Computed values

## CuGeTm in P63mc
r2SCAN results
remark: 4f moments left out
total magnetic moment per atom: 0.00 μB per atom

## ZnCrO4 in Cmcm
r2SCAN results
total magnetic moment per atom: 0.00 μB per atom

## SrYAsS in R3m
r2SCAN results
total magnetic moment per atom: 0.00 μB per atom

## tetragonal ClOY in P4/nmm
r2SCAN+D4 results
total magnetic moment per atom: 0.00 μB per atom

## BaNi2As2 in P4/mmm
r2SCAN results
remark: the magnetic order is undecided
total magnetic moment per atom: 0.00 μB per atom

## BaCu2O2 in I41/amd
r2SCAN results
total magnetic moment per atom: 0.00 μB per atom

## Ca3Si2P2N8 in P-4
r2SCAN results
total magnetic moment per atom: 0.00 μB per atom

## CaFeO3 in Imma
r2SCAN results
remark: the magnetic order is undecided
total magnetic moment per atom: 0.77 μB per atom

## BrLaO in P4/nmm
r2SCAN+D3 results
total magnetic moment per atom: 0.00 μB per atom

## Hf2NSn MAX phase
r2SCAN results
total magnetic moment per atom: 0.00 μB per atom

## BrMoNbO5 in P21
r2SCAN+rVV10 results
total magnetic moment per atom: 0.00 μB per atom

## Ge7PrRh3 in P-421m
r2SCAN results
remark: 4f moments left out
total magnetic moment per atom: 0.00 μB per atom

## GaPd2Zr in Fm-3m
r2SCAN results
total magnetic moment per atom: 0.00 μB per atom

## Ni2FeTe2 in P21/m
r2SCAN results
total magnetic moment per atom: 0.00 μB per atom

## AuN2Zr3 in Cmcm
r2SCAN results
total magnetic moment per atom: 0.00 μB per atom

## Cs2O3Ti in Cmcm
r2SCAN+rVV10 results
total magnetic moment per atom: 0.00 μB per atom

## B2Pt6Th in P-6m2
r2SCAN results
total magnetic moment per atom: 0.00 μB per atom

## Cl6CuRb2Rh in P-3m1
r2SCAN+rVV10 results
total magnetic moment per atom: 0.00 μB per atom

## La4Pd7Rh6 in Im-3m
r2SCAN results
total magnetic moment per atom: 0.00 μB per atom

## Mn3SnC in Pm-3m
r2SCAN results
total magnetic moment per atom: 0.00 μB per atom
measured: saturation moment per atom = 0.42 μB (perovskite, ferromagnetic, per Mn atom)

## LaS3Sc in Pnma
r2SCAN+rVV10 results
total magnetic moment per atom: 0.00 μB per atom

## Cd6PdRb2 in C2/m
r2SCAN results
total magnetic moment per atom: 0.00 μB per atom

## Ag3Cl2I in Cmcm
PBEsol results
total magnetic moment per atom: 0.00 μB per atom

## GaAl3Sb4 in I-42m
r2SCAN+D4 results
total magnetic moment per atom: 0.00 μB per atom